First-principles data

HSE06 run on antiperovskite Ba3SnO in Pm-3m finished: computed bandgap energy = 0.00 eV
r2SCAN run on CeRu5Al4 in C2/m finished: formation energy = -0.61 eV per atom
HSE06 run on CoAlO2(OH)2 in Pmn21 finished: computed minimum direct band gap = 3.63 eV
PBE run on Au4 Ho1 in Pnma finished: shear elastic modulus = 27.1 GPa, Young's modulus of elasticity = 75 GPa
r2SCAN run on barite-type barium manganate(VI) finished: formation energy = -2.18 eV per atom [measured: formation enthalpy = -1225.9 kJ/mol (single crystal, 298 K)]
r2SCAN run on dirubidium carbonate (Rb2CO3) in Cmcm finished: magnetic moment per atom = 0.00 μ_B/atom
r2SCAN+rVV10 run on Ba1 Ca1 Si1 in Pnma finished: average volume per atom = 32.6 Å^3/atom
r2SCAN+D4 run on C6 Cl8 N2 S2 in P-1 finished: formation energy = 0.00 eV per atom